First-principles data

Cu2NiZnTe4 [I-42m], Cr substituting for Cu, 1 in 8; r2SCAN meta-GGA (remark: doubtful: the cells may be in different spin or electronic states, so their differences needn't come from the stated change); lattice constant a: 5.900 Å; lattice constant c: 11.85 Å; change in volume per atom: 2.080 %
Mg4SnSiO8 [C2/m], neutral O interstitial, 28-atom cell; HSE06 hybrid DFT; largest shift of a host atom: 0.491 Å
monoclinic Ga8PAs4Sb3 [Cm, monoclinic], neutral phosphorus-on-antimony antisite (site 1 of 3), 32 atoms/cell; HSE06 hybrid DFT; mean outward shift of the defect site's first shell of neighbours: -0.175 Å; largest shift of a host atom: 0.252 Å
tetragonal lanthanum nickel silicide (LaNi2Si2) [P4/nmm, tetragonal], neutral missing lanthanum atom, 30 atoms/cell; DFT-LDA; density of states within about 0.4 eV of the Fermi level: 0.617 states/eV per atom
zircon-type SmCrO4; DFT (PBEsol); energy of formation: -2.56 eV per atom
trigonal ZrSn3S5Se3 [P3m1, trigonal], neutral selenium-on-tin antisite (site 3 of 3), 36 atoms/cell; DD-r2SCANH; computed widest gap near the Fermi level: 1.817 eV; computed gap between filled and empty levels: 1.817 eV
tetragonal intermetallic TiAgCuAl9 [P4mm, tetragonal], neutral missing aluminum atom (next to 2 Ag, 8 Al and 2 Cu), 24-site supercell, all Δμ = 0 relative to the elemental phases; PET-OMat-S (machine-learned potential); defect formation energy: 0.20 eV
Al3BN2P2 [P-4m2], neutral N vacancy, 64-atom cell; TM (remark: doubtful: the result may have an error that comes from the set-up or the analysis); largest spin moment on one atom: 0.079 μB
rhombohedral HgGa4P4Se(11-20) surface [R3m, rhombohedral], film 3.9 angstroms in thickness; HSE06 hybrid DFT; surface energy: 0.45 J/m²
orthorhombic intermetallic CaLa2Zn(001) surface [Immm, orthorhombic], film 6.1 angstroms in thickness; HSEsol+SOC; computed band gap: 0.00 eV
TiSiC2 [R3m], (11-20) surface, 7.9 Å film; r2SCAN meta-GGA (remark: doubtful: the cells may differ in a second way, such as a distortion that only some of them made, so their differences needn't come from the stated change); ionization potential: 4.21 eV
tetragonal intermetallic Rh4PdAl5 [P4/mmm, tetragonal]; rev-vdW-DF2; computed band gap: 0.00 eV
monoclinic MgMnBi2S4Br2 [C2/m, monoclinic]; HISS (remark: not the ground state); hole mass (harmonic mean over directions): 0.889 m_e; largest spin moment on one atom: 4.609 μB
ScCo4Sn2Ge4 [I-42m]; PET-OMat-S (machine-learned potential); volume: 16.3 Å³ per atom
Cu2PSe4 [I-42m], (101) surface, 14.5 Å film; MS-B86bl; work function: 5.28 eV
orthorhombic CN(010) surface [Pnnm, orthorhombic], film 10.6 angstroms in thickness; BLYP+D3(BJ) (remark: doubtful: it includes the strain energy of another functional's geometry); surface energy: 2.34 J/m²